Simulation summary

Crystal  Space group  Case  Functional  Remark  Result
Hf2Ti2SSe7  P3m1  -1% biaxial strain in the (0001) plane  r²SCAN  -  N(E) within ~0.4 eV of EF 0.192 states/eV per atom
tetragonal Ba1 Fe2 P2  I4/mmm, tetragonal  -  PBEsol  -  N(E) within ~0.4 eV of EF 0.602 states/eV per atom; G_Hill 62.24 GPa; isotropic Young's modulus in the Voigt–Reuss–Hill (VRH) scheme 154.5 GPa; second-order elastic constant C11 206.1 GPa; second-order elastic constant C12 68.68 GPa; second-order elastic constant C13 65.25 GPa
cubic S1 Te1 W1  F-43m, cubic  -  mBEEF  -  N(E) within ~0.4 eV of EF 0.638 states/eV per atom
orthorhombic Ag2 La1 Si2  Fmmm, orthorhombic  -  HSE06  -  N(E) within ~0.4 eV of EF 0.203 states/eV per atom
orthorhombic Ge1 P4 Si2  Imma, orthorhombic  -  r²SCAN  -  N(E) within ~0.4 eV of EF 0.360 states/eV per atom; frequency of the highest optical mode at Γ in the computed cell 440.1 cm^-1; enthalpy of mixing ΔH_mix from the Fd-3m end members Ge3P4 and Si3P4 27.54 meV per atom
Mn2WSi  Ama2  -  r²SCAN  -  N(E) within ~0.4 eV of EF 0.950 states/eV per atom; G_Hill 129.4 GPa; isotropic Young's modulus in the Voigt–Reuss–Hill (VRH) scheme 336.7 GPa; frequency of the highest optical mode at Γ in the computed cell 390.5 cm^-1; Poisson's ratio from the Hill-averaged bulk and shear moduli 0.301; speed of sound (longitudinal, polycrystalline) 6.427 km/s
Sr3LaFe4C4  I4mm  -  optB86b-vdW+U  -  N(E) within ~0.4 eV of EF 0.796 states/eV per atom
tetragonal C3 N1 Ti4 V4  I4mm, tetragonal  -  HSE06  -  N(E) within ~0.4 eV of EF 0.437 states/eV per atom
tetragonal Ag1 Pd1 Sn4  P4/mmm, tetragonal  -  PBEsol  -  N(E) within ~0.4 eV of EF 0.453 states/eV per atom
rhombohedral Mg1 Rh1  R-3m, rhombohedral  -  MS1  -  N(E) within ~0.4 eV of EF 0.600 states/eV per atom
orthorhombic ordered In0.5AlGa0.5PBi  Amm2, orthorhombic  -  PBEsol  -  N(E) within ~0.4 eV of EF 0.106 states/eV per atom; G_Hill 26.01 GPa; isotropic Young's modulus in the Voigt–Reuss–Hill (VRH) scheme 67.46 GPa; frequency of the highest optical mode at Γ in the computed cell 371.3 cm^-1; enthalpy of mixing ΔH_mix from the Amm2 end members InGa3P2Bi2 and InAl3P2Bi2 1.969 meV per atom; Poisson's ratio from the Hill-averaged bulk and shear moduli 0.297
orthorhombic As2 La1 Ni2  Fmmm, orthorhombic  -  r2SCAN+rVV10  -  N(E) within ~0.4 eV of EF 0.495 states/eV per atom
orthorhombic Ag2 Sn1  Cmcm, orthorhombic  -  HSE06  -  N(E) within ~0.4 eV of EF 0.239 states/eV per atom
Pt4Pd4MgCd  C2/m  -  PBEsol  doubtful: it relaxed to a cell whose proportions differ from the given one's by over 8%  N(E) within ~0.4 eV of EF 1.013 states/eV per atom; G_Hill 67.06 GPa; isotropic Young's modulus in the Voigt–Reuss–Hill (VRH) scheme 180.8 GPa; frequency of the highest optical mode at Γ in the computed cell 306.9 cm^-1; Poisson's ratio from the Hill-averaged bulk and shear moduli 0.348; speed of sound (longitudinal, polycrystalline) 4.429 km/s
Pd6CuNiZn4  I4/mmm  -  PBEsol  -  N(E) within ~0.4 eV of EF 0.612 states/eV per atom; frequency of the highest optical mode at Γ in the computed cell 235.2 cm^-1; enthalpy of mixing ΔH_mix from the P4/mmm end members Pd3CuZn2 and Pd3NiZn2 -0.510 meV per atom
HfRuSb  F-43m  -  LDA (VWN)  -  N(E) within ~0.4 eV of EF 1.034 states/eV per atom